Computed values

the gas-phase dissociative ionization e⁻ + GaH2(OMe) → GaH2⁺ + OCH3 + 2 e⁻ by B2GP-PLYP-D3(BJ)//ωB97X-D3(BJ) (remark: not checked against measurements) → thermochemical threshold energy at 0 K 11.03 eV
the gas-phase dissociative ionization e⁻ + AsO2 → AsO + O⁺ + 2 e⁻ by r2SCAN-D4//ωB97X-D3(BJ) (remark: not checked against measurements) → thermochemical threshold energy at 0 K 17.61 eV
the gas-phase dissociative electron attachment e⁻ + SiH2(NH2)2 → SiH(NH2)2 + H⁻ by B2GP-PLYP-D3(BJ)//ωB97X-D3(BJ) (remark: not checked against measurements) → thermochemical threshold energy at 0 K 3.37 eV
the gas-phase ion-pair formation e⁻ + GeCl2(NMe2)2 → GeCl(NMe2)2⁺ + Cl⁻ + e⁻ by ωB97M-V//ωB97X-D3(BJ) (remark: not checked against measurements) → thermochemical threshold energy at 0 K 6.94 eV
gas-phase dissociative ionization e⁻ + SiMe2Et → SiMeEt + CH3⁺ + 2 e⁻ by CCSD(T)//ωB97X-D3(BJ) (remark: not checked against measurements) → thermochemical threshold energy at 0 K 12.44 eV
dissociative attachment process e + RuH₂Cl → H + RuHCl⁻ in the gas phase by CCSD(T)//ωB97X-D3(BJ) (remark: not checked against measurements; a species has a lower, rearranged form) → thermochemical threshold energy at 0 K 0.22 eV
gas-phase dissociative electron attachment e⁻ + SiHMe3 → SiMe3 + H⁻ by r2SCAN-D4//ωB97X-D3(BJ) (remark: not checked against measurements) → thermochemical threshold energy at 0 K 3.13 eV
gas-phase dissociative ionization e⁻ + MgH(OiPr) → Mg(OiPr)⁺ (rearranged) + H + 2 e⁻ by B2GP-PLYP-D3(BJ)//ωB97X-D3(BJ) (remark: not checked against measurements) → thermochemical threshold energy at 0 K 10.02 eV